MgCo₆SbAs₃ in P6̄m2, no. 187
functional: r²SCAN
formation energy: -0.07 eV per atom

BaAlH₄I in C2/m, no. 12
functional: r2SCAN shifted to the HSE06 gap
refractive index at long wavelengths: 1.88
electronic permittivity: 3.52
refractive index at 589 nm: 1.93
birefringence at long wavelengths: 0.023
birefringence at 589 nm: 0.027
Abbe number: 23

CeAc₄N₅ in I4, no. 79
functional: HSE
theoretical least direct gap: 0.39 eV

SrNi5Si2 in Immm
functional: r²SCAN
mean Bader basin volume (Sr): 16.5 Å³
mean Bader basin volume (Ni): 13.9 Å³
mean Bader basin volume (Si): 12.8 Å³

HfPdCuAl in F-43m
functional: r²SCAN
wavelength (dip in reflectance): 470 nm
reflectance (dip in reflectance): 33 %

La₂Rh₄AuSn₃ in P4̄m2, no. 115
functional: r²SCAN
electrons per atom (filled shells, Au 5d): 9.6
band centre from the Fermi level (filled shells, Au 5d): -4.72 eV
electrons per atom (filled shells, Sn 5s): 1.3
band centre from the Fermi level (filled shells, Sn 5s): -7.94 eV
electrons per atom (filled shells, Sn 5p): 2.6
band centre from the Fermi level (filled shells, Sn 5p): -3.09 eV

Er₃CuSiS₇ in P6₃, no. 173
functional: HSE
remark: 4f levels left out
theoretical least direct gap: 3.09 eV

Sr₃Al₈ in Immm, no. 71
functional: r²SCAN
plasma frequency: 3.57 eV
rms Fermi velocity: 5.41 ×10⁵ m/s
resistivity times mean free path: 22.0 ×10⁻¹⁶ Ω m²
lowest plasma frequency: 1.66 eV
highest plasma frequency: 4.73 eV
resistivity times mean free path along best axis: 12.3 ×10⁻¹⁶ Ω m²

Ti₂MnAu in P4/mmm, no. 123
functional: r²SCAN
largest spin moment within a sphere: 3.41 μB

Tl3PmSe3 in P21/m
functional: r2SCAN+rVV10
electron mass (along b): 0.25 m_e
electron mass (at 16° from the normal to the ab plane): 0.29 m_e
electron mass (at 16° from a): 0.58 m_e

Ba₂Al₂Bi₃ in C2/m, no. 12
functional: HSE
theoretical band gap with spin-orbit coupling: 0.00 eV

Zn₆P₅ in R3̄c, no. 167
functional: r²SCAN
formation energy: -0.19 eV per atom

C₃H₁₁IN₂ in P2₁/c, no. 14
functional: r2SCAN+rVV10
electrons per atom (filled shells, I 5p): 5.7
band centre from the valence band top (filled shells, I 5p): -0.39 eV

Pr₂Co₂Al in Immm, no. 71
functional: r²SCAN
nearest neighbours (Co–Co): 2.42 Å
nearest neighbours (Co–Al): 2.55 Å
nearest neighbours (Pr–Co): 3.06 Å

Sc₂WO₆ in P321, no. 150
functional: r²SCAN
electron mass (in the ab plane): 2.7 m_e
electron mass (along c): 1.7 m_e

UTiI6 in C2/m
functional: r2SCAN+U+rVV10
formation energy: -1.06 eV per atom